Calculated properties

compound, symmetry, method, result, experiment
trigonal W3VS5Se3, #156, PBE+D3(BJ), density 7.650 g/cm³; mean distance to the nearest neighbour 2.424 Å; lattice constant a 3.199 Å; lattice constant c 24.49 Å; mean distance from the W site to its 6 nearest neighbours 2.451 Å, -
monoclinic InAl7N8, #8, GGA-PBEsol, density 3.910 g/cm³; mean distance to the nearest neighbour 1.900 Å; lattice constant a 21.10 Å; lattice constant b 3.158 Å; lattice constant c 5.487 Å; β of the conventional cell 105.0 °, -
tetragonal Y2InN3, #139, GGA-PBE, density 6.499 g/cm³; mean distance to the nearest neighbour 2.382 Å; lattice constant a 3.441 Å; lattice constant c 14.44 Å; mean distance from the Y site to its 6 nearest neighbours 2.424 Å, -
orthorhombic MgSiP2, #33, GGA-PBE, density 2.232 g/cm³; mean distance to the nearest neighbour 2.325 Å; lattice constant a 6.611 Å; lattice constant b 8.073 Å; lattice constant c 6.377 Å; mean distance from the P site to its 2 nearest neighbours 2.266 Å, "MgSiP2 (chalcopyrite, I-42d): density = 2.3 g/cm³ (298 K, X-ray)"